{"compound": "Ba2Zr2O5", "space_group": "Imma", "method": "DFT-r2SCAN", "nearest-neighbour bond length d(Zr–O) [Å]": 2.07, "nearest-neighbour bond length d(Ba–O) [Å]": 2.94}
{"compound": "orthorhombic HfZrAl2", "space_group": "Amm2, no. 38", "method": "DFT-r2SCAN", "Al–Al nearest-neighbor distance [Å]": 2.63, "nearest-neighbour bond length d(Hf–Al) [Å]": 2.87, "nearest-neighbour bond length d(Zr–Al) [Å]": 2.88}
{"compound": "monoclinic Ba2CuSi2O7", "method": "DFT-r2SCAN", "nearest-neighbour bond length d(Si–O) [Å]": 1.60, "nearest-neighbour bond length d(Cu–O) [Å]": 1.93, "nearest-neighbour bond length d(Ba–O) [Å]": 2.62}
{"compound": "Pd7Pt4Ag", "space_group": "P-3m1", "method": "DFT-r2SCAN", "Pd–Pd nearest-neighbor distance [Å]": 2.76, "Ag–Ag nearest-neighbor distance [Å]": 2.77, "Pt–Pt nearest-neighbor distance [Å]": 2.77}
{"compound": "rhombohedral Na2ScPuO6", "space_group": "R-3, no. 148", "method": "r2SCAN+U", "nearest-neighbour bond length d(Pu–O) [Å]": 2.00, "nearest-neighbour bond length d(Sc–O) [Å]": 2.10, "nearest-neighbour bond length d(Na–O) [Å]": 2.36}
{"compound": "monoclinic RbK2CuF8", "space_group": "P2/m, no. 10", "method": "DFT-r2SCAN", "nearest-neighbour bond length d(Cu–F) [Å]": 1.78, "F–F nearest-neighbor distance [Å]": 1.94, "nearest-neighbour bond length d(K–F) [Å]": 2.58, "nearest-neighbour bond length d(Rb–F) [Å]": 2.88}
{"compound": "ZrAgAl2", "space_group": "P4/mmm", "method": "DFT-r2SCAN", "nearest-neighbour bond length d(Ag–Al) [Å]": 2.90, "nearest-neighbour bond length d(Zr–Al) [Å]": 2.90}
{"compound": "orthorhombic Ca2NiPtP2", "space_group": "Pmc2_1, no. 26", "method": "DFT-r2SCAN", "nearest-neighbour bond length d(Ni–P) [Å]": 2.16, "nearest-neighbour bond length d(Pt–P) [Å]": 2.27, "nearest-neighbour bond length d(Ca–P) [Å]": 2.94}
{"compound": "rhombohedral Y8CuTe4Se3", "space_group": "R-3m, no. 166", "method": "r2SCAN+rVV10", "nearest-neighbour bond length d(Y–Cu) [Å]": 2.75, "nearest-neighbour bond length d(Y–Se) [Å]": 2.87, "nearest-neighbour bond length d(Y–Te) [Å]": 3.07}
{"compound": "Li2Ni2PdO6", "space_group": "C2/m", "method": "r2SCAN+U", "nearest-neighbour bond length d(Ni–O) [Å]": 1.87, "nearest-neighbour bond length d(Pd–O) [Å]": 2.00, "nearest-neighbour bond length d(Li–O) [Å]": 2.04}
{"compound": "rhombohedral NiCu3", "space_group": "R-3m, no. 166", "method": "DFT-r2SCAN", "Cu–Cu nearest-neighbor distance [Å]": 2.44, "Ni–Ni nearest-neighbor distance [Å]": 2.44}
{"compound": "tetragonal RbLaCu2F8", "space_group": "I422, no. 97", "method": "r2SCAN+U", "nearest-neighbour bond length d(Cu–F) [Å]": 1.89, "nearest-neighbour bond length d(La–F) [Å]": 2.43, "nearest-neighbour bond length d(Rb–F) [Å]": 2.78}
{"compound": "monoclinic Y2Mn2Ge2C", "space_group": "C2/m, no. 12", "method": "DFT-r2SCAN", "nearest-neighbour bond length d(Mn–C) [Å]": 1.90, "nearest-neighbour bond length d(Mn–Ge) [Å]": 2.48, "nearest-neighbour bond length d(Y–C) [Å]": 2.58}
{"compound": "triclinic C28H32CdN2O4P2S4", "space_group": "P-1, no. 2", "method": "r2SCAN+rVV10", "nearest-neighbour bond length d(N–Cd) [Å]": 2.41}
{"compound": "trigonal Sr2CaS3", "space_group": "P-3m1, no. 164", "method": "r2SCAN+rVV10", "nearest-neighbour bond length d(Ca–S) [Å]": 2.88, "nearest-neighbour bond length d(Sr–S) [Å]": 2.99}
{"compound": "CsEr6CI12", "space_group": "R-3", "method": "r2SCAN+rVV10", "nearest-neighbour bond length d(Er–C) [Å]": 2.48, "nearest-neighbour bond length d(Er–I) [Å]": 2.97, "nearest-neighbour bond length d(Cs–I) [Å]": 4.10}
{"compound": "CaLa14Al", "space_group": "P4/mmm", "method": "DFT-r2SCAN", "La–La nearest-neighbor distance [Å]": 3.51, "nearest-neighbour bond length d(La–Al) [Å]": 3.55, "nearest-neighbour bond length d(Ca–La) [Å]": 3.73}
{"compound": "tetragonal Cu2BeBr4", "space_group": "I-42m, no. 121", "method": "DFT-r2SCAN", "nearest-neighbour bond length d(Be–Br) [Å]": 2.20, "nearest-neighbour bond length d(Cu–Br) [Å]": 2.45}
{"compound": "tetragonal Ti3Ni12Zn", "space_group": "P4/mmm, no. 123", "method": "DFT-r2SCAN", "nearest-neighbour bond length d(Ti–Ni) [Å]": 2.49, "Ni–Ni nearest-neighbor distance [Å]": 2.50, "nearest-neighbour bond length d(Ni–Zn) [Å]": 2.50}
{"compound": "C12H21F2NO3S", "space_group": "P21", "method": "r2SCAN+rVV10", "nearest-neighbour bond length d(H–N) [Å]": 1.02, "nearest-neighbour bond length d(C–H) [Å]": 1.08, "nearest-neighbour bond length d(C–O) [Å]": 1.21, "C–C nearest-neighbor distance [Å]": 1.33, "nearest-neighbour bond length d(C–F) [Å]": 1.37, "nearest-neighbour bond length d(O–S) [Å]": 1.50}
{"compound": "Cu3HfSe4", "space_group": "P-43m", "method": "DFT-r2SCAN", "nearest-neighbour bond length d(Cu–Se) [Å]": 2.48, "nearest-neighbour bond length d(Hf–Se) [Å]": 2.52}
{"compound": "Sc2Pt4InSi", "space_group": "Amm2", "method": "DFT-r2SCAN", "nearest-neighbour bond length d(Pt–Si) [Å]": 2.50, "nearest-neighbour bond length d(Pt–In) [Å]": 2.66, "nearest-neighbour bond length d(Sc–Pt) [Å]": 2.83}
{"compound": "tetragonal Cs2SeI", "space_group": "I4/mmm, no. 139", "method": "r2SCAN+rVV10", "Se–Se nearest-neighbor distance [Å]": 2.42, "nearest-neighbour bond length d(Cs–Se) [Å]": 3.58, "nearest-neighbour bond length d(Cs–I) [Å]": 3.84}
{"compound": "hexagonal Re3Tc", "space_group": "P6_3/mmc, no. 194", "method": "DFT-r2SCAN", "Re–Re nearest-neighbor distance [Å]": 2.73, "nearest-neighbour bond length d(Re–Tc) [Å]": 2.73}